formula  functional  remark  Cahill-Pohl minimum thermal conductivity at room temperature [W/(m·K)]  Cahill-Pohl minimum thermal conductivity at high temperature [W/(m·K)]  longitudinal elastic wave speed [km s⁻¹]  transverse speed of sound [km s⁻¹]
melt-quenched amorphous As$_{0.5}$Sb$_{0.14}$Se$_{0.36}$  r2SCAN+rVV10  a learned potential made the glass; its conductivities tend to be high  0.28  0.28  2.28  1.22
amorphous Al59Y29Hf12 oxide  r2SCAN+rVV10  a learned potential made the glass  1.1  1.3  6.14  3.27
melt-quenched amorphous B$_{0.34}$C$_{0.66}$ (2.006 g/cm3)  r2SCAN+rVV10  a learned potential made the glass  1.7  3.0  11.5  6.49
amorphous In15Se77Te8  r2SCAN+rVV10  a learned potential made the glass; its conductivities tend to be high  0.27  0.27  2.27  1.21
amorphous Si67La20Zr13 oxide  r2SCAN+rVV10  a learned potential made the glass  0.94  1.0  5.18  2.91
melt-quenched amorphous ZrHfLaO$_x$N$_y$ (Zr:Hf:La = 50:30:20, O:N = 85:15)  r2SCAN+rVV10  a learned potential made the glass  0.93  1.0  5.21  2.69
amorphous Hf38Zr29La21Mg12 oxide  r2SCAN+rVV10  a learned potential made the glass  0.91  1.0  4.99  2.59
melt-quenched amorphous Te$_{0.5833}$Sb$_{0.3333}$Ge$_{0.0833}$  r2SCAN+rVV10  a learned potential made the glass; its conductivities tend to be high  0.24  0.24  2.23  1.18